Simulation summary

GaAs (space group F-43m) doped with 3.4×10²⁰ cm⁻³ Ge occupying 1.56% of the Ga sublattice, regularly spaced neutral dopants, constrained to the pristine r2SCAN cell, no SO coupling; r2SCAN (remark: the same calculation in HSE06 missed its lab check); computed electron-induced band gap change in the pristine host (jellium model, equal carrier density) -0.002 eV
diamond (space group Fd-3m) doped with 1.56 at.% substitutional boron on carbon sites (2.8×10²¹ atoms/cm³), regularly spaced neutral dopants, constrained to the pristine r2SCAN cell, no SO coupling; TASK on r2SCAN geometries (remark: the same calculation in HSE06 missed its lab check); computed host band gap change from the same number of free holes alone (jellium countercharge, no dopant atoms) 0.026 eV; optical effective mass of the undoped host with the same number of holes in a jellium background 0.466 m0; unscreened free-carrier plasma energy of the dopant-free host under p-type jellium doping to the same carrier concentration 2.86 eV
Bi-doped Si$_3$Ge (P-4m2, 6.25% of Ge sites substituted, 7.5×10²⁰ cm⁻³), ordered alloy, periodically repeated neutral dopants, lattice constants fixed at the undoped r2SCAN values, no SOC; LAK on r2SCAN geometries (remark: the same calculation in HSE06 missed its lab check); computed electron-induced band gap change in the pristine host (jellium model, equal carrier density) 0.003 eV
GaN (P63mc) with Mg on 2.08% of the Ga sites (9.2×10²⁰ cm⁻³), periodic array of neutral dopants, at the undoped r2SCAN lattice, no spin-orbit coupling; TASK on r2SCAN geometries (remark: the same calculation in HSE06 missed its lab check); computed host band gap change from the same number of free holes alone (jellium countercharge, no dopant atoms) 0.028 eV; absorption-edge blueshift for the pristine host with as many holes and a uniform compensating background 0.263 eV; optical effective mass of the undoped host with the same number of holes in a jellium background 1.41 m0; unscreened free-carrier plasma energy of the dopant-free host under p-type jellium doping to the same carrier concentration 0.945 eV
3C-SiC:Bi (F-43m, 1.56% of Si sites, [Bi] = 7.6×10²⁰ cm⁻³), regularly spaced neutral dopants, constrained to the pristine r2SCAN cell, no SO coupling; r2SCAN (remark: the same calculation in HSE06 missed its lab check); computed electron-induced band gap change in the pristine host (jellium model, equal carrier density) -0.006 eV; electron optical effective mass (undoped host, same electron concentration, jellium background) 0.343 m0; bare free-carrier plasmon energy of the impurity-free host with the same number of added electrons in jellium 1.74 eV
GaAs (F-43m) with S on 3.12% of the As sites (6.9×10²⁰ cm⁻³), periodic array of neutral dopants, at the undoped r2SCAN lattice, no spin-orbit coupling; TASK on r2SCAN geometries (remark: the same calculation in HSE06 missed its lab check); computed electron-induced band gap change in the pristine host (jellium model, equal carrier density) -0.015 eV
InAs (F-43m) with Ge on 6.25% of the In sites (1.1×10²¹ cm⁻³), periodic array of neutral dopants, at the undoped r2SCAN+rVV10 lattice, no spin-orbit coupling; HSE06 on r2SCAN geometries (remark: this method missed its lab check); computed electron-induced band gap change in the pristine host (jellium model, equal carrier density) -0.055 eV
silicon (space group Fd-3m) with a substitutional tellurium concentration of 1.5×10²¹ atoms/cm³ (3.12 at.%), regularly spaced neutral dopants, constrained to the pristine r2SCAN cell, no SO coupling; LAK on r2SCAN geometries (remark: the same calculation in HSE06 missed its lab check); computed electron-induced band gap change in the pristine host (jellium model, equal carrier density) -0.021 eV; electron optical effective mass (undoped host, same electron concentration, jellium background) 0.390 m0; bare free-carrier plasmon energy of the impurity-free host with the same number of added electrons in jellium 3.31 eV
SiGe (space group F-43m) doped with 3.7×10²⁰ cm⁻³ In occupying 1.56% of the Si sublattice, ordered alloy, periodically repeated neutral dopants, lattice constants fixed at the undoped r2SCAN values, no SOC; r2SCAN (remark: the same calculation in HSE06 missed its lab check); computed host band gap change from the same number of free holes alone (jellium countercharge, no dopant atoms) 0.008 eV; optical effective mass of the undoped host with the same number of holes in a jellium background 0.299 m0; unscreened free-carrier plasma energy of the dopant-free host under p-type jellium doping to the same carrier concentration 1.30 eV
Si$_3$Ge (space group P-4m2) with 12.5% of the Ge atoms replaced by In (1.5×10²¹ cm⁻³), ordered alloy, periodically repeated neutral dopants, lattice constants fixed at the undoped r2SCAN values, no SOC; r2SCAN (remark: the same calculation in HSE06 missed its lab check); computed host band gap change from the same number of free holes alone (jellium countercharge, no dopant atoms) 0.032 eV; optical effective mass of the undoped host with the same number of holes in a jellium background 0.376 m0; unscreened free-carrier plasma energy of the dopant-free host under p-type jellium doping to the same carrier concentration 2.35 eV
2H-stacked WSe$_2$ (P63/mmc) in which tantalum substitutes for 4.17% of the tungsten atoms (impurity density 6.7×10²⁰ cm⁻³), layered bulk, periodic dopants (q = 0), undoped r2SCAN+rVV10 cell, w/o SOC; LAK on r2SCAN+rVV10 geometries (remark: the same calculation in HSE06 missed its lab check); computed host band gap change from the same number of free holes alone (jellium countercharge, no dopant atoms) 0.001 eV
SiGe (space group F-43m) doped with 2.2×10²⁰ cm⁻³ P occupying 0.926% of the Si sublattice, ordered alloy, periodically repeated neutral dopants, lattice constants fixed at the undoped r2SCAN values, no SOC; TASK on r2SCAN geometries (remark: the same calculation in HSE06 missed its lab check); computed electron-induced band gap change in the pristine host (jellium model, equal carrier density) -0.008 eV; electron optical effective mass (undoped host, same electron concentration, jellium background) 0.306 m0; bare free-carrier plasmon energy of the impurity-free host with the same number of added electrons in jellium 0.989 eV
R3m InGaZnO$_4$ with Al substituted for 4% of the Zn atoms (4.9×10²⁰ cm⁻³), Ga and Zn on separate crystal planes, periodically arranged neutral dopants, cell fixed to the undoped r2SCAN one, spin-orbit interaction omitted; LAK on r2SCAN geometries (remark: the same calculation in HSE06 missed its lab check); computed electron-induced band gap change in the pristine host (jellium model, equal carrier density) 0.006 eV; upward shift of the absorption onset energy (pristine host, same electron density, uniform neutralising background) 0.773 eV; electron optical effective mass (undoped host, same electron concentration, jellium background) 0.359 m0; bare free-carrier plasmon energy of the impurity-free host with the same number of added electrons in jellium 1.37 eV
4H polytype of SiC (P6₃mc) with antimony substituted for 6.25% of its silicon atoms (3.0×10²¹ dopants per cm³), ordered array of neutral impurities on quasi-cubic (k) sites, 4 nearest-neighbor C, pure host's r2SCAN lattice, local symmetry 3m, spin-orbit coupling neglected; TASK on r2SCAN geometries (remark: the same calculation in HSE06 missed its lab check; another form is close in energy, and other methods may prefer it); computed electron-induced band gap change in the pristine host (jellium model, equal carrier density) -0.077 eV; electron optical effective mass (undoped host, same electron concentration, jellium background) 0.489 m0; bare free-carrier plasmon energy of the impurity-free host with the same number of added electrons in jellium 2.92 eV
Ga-site-doped GaN (P63mc, [Si]/([Si]+[Ga]) = 2.78%, N_Si = 1.2×10²¹ cm⁻³), regularly spaced neutral dopants, constrained to the pristine r2SCAN cell, no SO coupling; LAK on r2SCAN geometries (remark: the same calculation in HSE06 missed its lab check); computed electron-induced band gap change in the pristine host (jellium model, equal carrier density) -0.022 eV; upward shift of the absorption onset energy (pristine host, same electron density, uniform neutralising background) 1.471 eV; electron optical effective mass (undoped host, same electron concentration, jellium background) 0.459 m0; bare free-carrier plasmon energy of the impurity-free host with the same number of added electrons in jellium 1.91 eV
Ga-site-doped GaN (P63mc, [Ge]/([Ge]+[Ga]) = 6.25%, N_Ge = 2.7×10²¹ cm⁻³), regularly spaced neutral dopants, constrained to the pristine r2SCAN cell, no SO coupling; HSE06 on r2SCAN geometries (remark: this method missed its lab check); computed electron-induced band gap change in the pristine host (jellium model, equal carrier density) -0.260 eV; upward shift of the absorption onset energy (pristine host, same electron density, uniform neutralising background) 2.071 eV; electron optical effective mass (undoped host, same electron concentration, jellium background) 0.590 m0; bare free-carrier plasmon energy of the impurity-free host with the same number of added electrons in jellium 2.53 eV